Calculated properties

WMg3N4 in Pmn2_1, (230) surface plane by r2SCAN => surface energy γ 1.33 J/m²
Ga2SiSe in I-42d by r2SCAN => D_calc 4.42 g/cm³, energy above the convex hull of competing phases 37 meV atom⁻¹, cohesive energy of the solid 3.53 eV/atom
AlKRb2O3 in Cmme by r2SCAN => shear modulus G 29 GPa, Young modulus 75 GPa
Heusler InMnPd2 by r2SCAN => D_calc 9.80 g/cm³, energy above the convex hull of competing phases -4 meV atom⁻¹, cohesive energy of the solid 4.02 eV/atom, Fermi-level density of states 0.41 per eV per atom
Mg5Te4S in Immm by r2SCAN => magnetic moment per atom 0.00 μ_B/atom
HgCu4Sc in F-43m by r2SCAN => D_calc 9.73 g/cm³, energy above the convex hull of competing phases -53 meV atom⁻¹, cohesive energy of the solid 3.57 eV/atom, Fermi-level density of states 0.50 per eV per atom
CaAsP2 in P-1 by r2SCAN => incompressibility 51 GPa
Pd2Ca2Ge in Fdd2 by r2SCAN+DMFT at 600 K with a fixed double counting => relative DMFT spectral weight of the magnetic ions at the poorer gap edge (taken as 0 for no gap or a gap set by a wide band) 0.00 %